Calculations on calcium incorporated on the strontium sublattice in SrZnSb2 [P4/nmm, #129] (site fraction 1/8) with r2SCAN+SOC (remark: doubtful) yield a density of states within about 0.4 eV of the Fermi level of 0.146 states/eV per atom.
With PBEsol, we obtain for Ta4GaP [P4/mcc, #124] a density of states within about 0.4 eV of the Fermi level of 0.535 states/eV per atom.
Calculations on neutral antisite arsenic on the palladium sublattice (12-fold site) in CaLaPd5As2 [P4/mmm, #123] (periodic cell with 36 atoms) with PBEsol yield a density of states within about 0.4 eV of the Fermi level of 0.391 states/eV per atom.
With vdW-DF-cx, we obtain for a neutral gold vacancy (4-fold site) in Ba2Au3Ga4Ge [P-4m2, #115] (periodic cell with 30 atoms) a density of states within about 0.4 eV of the Fermi level of 0.464 states/eV per atom.
Calculations on Sr2P [Fd-3m] with optB88-vdW yield a density of states within about 0.4 eV of the Fermi level of 0.295 states/eV per atom.
Calculations on NbWCo6 [P-6m2] with HSE06 yield a density of states within about 0.4 eV of the Fermi level of 0.522 states/eV per atom.
With MS0, we obtain for a neutral hydrogen interstitial in Ge4Si11C [Cm, #8] (periodic cell with 32 atoms) a density of states within about 0.4 eV of the Fermi level of 0.070 states/eV per atom.
Calculations on a neutral aluminum vacancy in Ag3GaAl2 [Pmmn, #59] (periodic cell with 24 atoms) with HSE06 yield a density of states within about 0.4 eV of the Fermi level of 0.250 states/eV per atom.